Crystal  Symmetry  System  Theory  Remark  Result
MgO (magnesium monoxide)  -  B-Sc pair (B_Mg–Sc_Mg), charge -1, Cs symmetry, local vibrational mode: the only one, mainly a stretch of O-B  r2SCAN  -  fractional contribution of the defect's boron atom to the kinetic energy of the mode 0.53; fraction of the mode's kinetic energy on one O atom 1.38 Å from the defect B atom 0.44; vibration angle of the defect's B atom from a ⟨111⟩ direction 26 °
encounter complex in the gas-phase protolytic reaction of MoCl5 with PH3 yielding Mo(PH2)Cl4 and HCl  -  total electron spin 1/2  ωB97M-V//ωB97X-D3(BJ)  not checked against measurements  H − H(separated reactants) at 298 K -61.2 kJ mol⁻¹
a free-standing (101) film of 6 cation layers cut from tetragonal (P42/nmc) Hf0.5Zr0.5O2  -  indexed on a 3.6 × 3.6 × 5.2 Å cell, Hf and Zr in alternate planes, with 2 H2O taken up on each face, doped with 2 N for O and 1 O vacancy per 45 Å² cell, dopants in the middle layers  r²SCAN+rVV10  not checked against measurements; sensitive to the arrangement of H; the k-mesh can miss a band edge  IE on the side of the slab with the higher vacuum level before doping 5.97 eV; ionisation energy at the face with the lower vacuum level before doping 6.29 eV; electron affinity on the side that had the higher vacuum level in the undoped film 2.47 eV; electron affinity on the side that had the lower vacuum level in the undoped film 2.79 eV; calculated band-gap energy (counting any surface states) 3.5 eV
bromellite (beryllium monoxide)  -  Ir replacing Be (Ir_Be)  r2SCAN  the spin is unsure  number of unpaired electrons in the +3 charge state 0.0; number of unpaired electrons in the +2 charge state 1; number of unpaired electrons in the +1 charge state 2; number of unpaired electrons in the -1 charge state 2; number of unpaired electrons in the -2 charge state 1; number of unpaired electrons in the -3 charge state 0.0
amorphous InGaZnO4  -  16 O atoms (those within 4 Å of the defect) at an O vacancy with one H 2.3 Å away (charge -1; as H on metal; the missing O was bonded to 1 In and 2 Ga; the metals nearest to the vacant site are Ga at 1.5 Å, Zn at 1.6 Å, Zn at 2.3 Å, Ga at 2.5 Å and Ga at 3.0 Å)  r2SCAN  not checked against measurements; a learned potential made the glass; metals trap two of the electrons, and in HSE06 such forms are almost never as stable as charge +1; without the cell's charged background, about 0.2 eV higher per unit of positive charge  mean initial-state chemical shift in O 1s binding energy with respect to the same sites in the defect-free host 0.04 eV
yttrium–oxygen bond rupture by the combined action of HF and H3O⁺ in water for the Y(OH)2(H2O)–OSi(OH)3 cluster representing yttrium silicate  -  3 extra explicit H2O, [preassociated etchant] = 1 M, via initial coordination of the entering group to the metal  ωB97M-V/SMD//B3LYP-D4  this method missed its lab check; the change with temperature is unreliable; the metal has fewer neighbors than in many solids, so may react far more easily than its film; the metal may hold too few waters; ωB97M-V's barriers on metals are below measured ones; forms with a further bridge, which can be much lower, were left out  Gibbs free energy of activation ΔG‡ at 80 °C for the greatest climb from the reactants or any previously reached minimum 47.6 kJ mol⁻¹; log10(k_Eyring/s⁻¹) per bond at 80 °C with 1 mol/L pre-associated etchant 5.8
a-In–Ga–Zn–O with cation ratio In:Ga:Zn = 2:1:3  -  O atom (neighbours Zn at 1.94 Å (which has 4 O), In at 2.04 Å (5 O), In at 2.05 Å (5 O); 3.08 Å from the defect) at an O vacancy (charge 0; the missing O was bonded to 2 In and 1 Zn; nearest metals Zn at 1.7 Å, In at 1.9 Å, In at 2.1 Å, In at 3.3 Å and Zn at 3.5 Å), 1 eV smearing, energy calibration from the experimental ZnO peak position  r²SCAN with half a core hole  not checked against measurements; a learned potential made the glass; it may ionize in a larger cell  oxygen K-edge photoabsorption cross section at peak 1 of 3 0.67 Mb; O K-edge absorption cross section at the 2nd of 3 peaks 0.63 Mb; O K-edge XANES peak cross-section (peak 3 of 3) 1.05 Mb
Si(OEt)4 adsorbed on α-cristobalite SiO2(101) with 4.9 F per nm²  -  0.61 intact molecules per nm²  RPBE-D3//r²SCAN+rVV10  not checked against measurements  adsorption energy E_ads (negative = exothermic) -0.58 eV
hexagonal lanthanum(III) oxide  P-3m1  Y-Zr pair (Y_La–Zr_La), charge 0, spin 1/2, about Cs symmetry, nucleus: O with 1 Zr at 2.12 Å, 1 Y at 2.25 Å and 2 La at 2.43 Å, 2.12 Å from the atom with the most spin  HSE06  this charge is never the stable one  smallest-magnitude principal value of the ¹⁷O hyperfine tensor 0.53 MHz; ¹⁷O HFC principal value Aii (second largest in magnitude) 0.62 MHz; ¹⁷O HFC principal value Aii (greatest in magnitude) -13.0 MHz; core correction A1c to the ¹⁷O Fermi-contact hyperfine coupling 3.21 MHz
isolated slab with 6 metal-atom layers built from bulk ferroelectric Pca21 HfO2 in the (100) orientation  -  polar axis along c, 1×2 supercell, clean surfaces, 2 In substituting for Hf in the outermost cation layer, 1 O vacancy, both per 51 Å² supercell  r²SCAN on r²SCAN+rVV10 geometries  not checked against measurements; the doped film is only metastable  In incorporation energy per In (bixbyite In2O3 in, monoclinic HfO2 out) 0.207 eV per In; vacuum-level offset of the doped film minus that of the undoped film (dopant-side face relative to the opposite face) -0.15 eV
sphalerite (zinc(II) sulfide)  -  S-site vacancy (V_S), spin magnetic moments of 1 and 0 μB in charge states +1 and 0, respectively  HSE06  one charge is never the lowest (negative U)  ΔQ (+1/0) 9.62 amu^½ Å; peak atomic displacement for the +1/0 charge-state pair 0.63 angstrom
Ti5Si3 (pentatitanium trisilicide)  P6_3/mcm  jump of one host Si atom into a neighboring Si vacancy, migration path of 3.88 Å, initial-to-final site vector (0, -0.39, 0.5) in crystal coordinates  RPBE + a wind-force scattering model  the same calculation in r2SCAN missed its lab check; may be far off, as the crystal has few carriers; not relaxed in its magnetic state; the calculated sign isn't robust; its sign is often wrong in transition metals; the jump passes through an intermediate minimum  wind effective charge–resistivity product K for current along the hop direction (negative if the atom is pushed with the electrons) -146 uOhm cm